Computed values

The In$_{\mathrm{Cd}}$ defect in ordered Mg$_{0.5}$Cd$_{0.5}$O (space group R-3m) (in the growth that favours it most) was studied in r2SCAN with HSE06 band edges, where its formation energy at the VBM for charge state +1 equals -2.38 eV and its formation energy at the VBM for charge state 0 equals 0.54 eV.
The F$_{\mathrm{S}}$ defect in ordered Mg$_{0.25}$Hg$_{0.25}$Zn$_{0.5}$S (space group I-42m) (in the growth that favours it most) was studied in r2SCAN with HSE06 band edges, where its formation energy at the VBM for charge state +1 equals 0.31 eV and its formation energy at the VBM for charge state -1 equals 4.13 eV.